crystal; symmetry; system; theory; ΔE_f [eV]
PdBa4SeI2; P2/m; point defect Se_Pd×, 32-atom supercell, elemental reference states; GGA-PBEsol; -3.36
Ta2WMo; F-43m; neutral W vacancy, 32-atom cell, from the pure elements; r2SCAN meta-GGA; 4.35
Ta4B3Sn; P63/mmc; point defect Vac_B× (site 1 of 2), 48-atom supercell, elemental reference states; r2SCAN meta-GGA; 1.90
GaCdInF6; P312; point defect H_i×, 27-atom supercell, elemental reference states; GGA-PBEsol; 2.26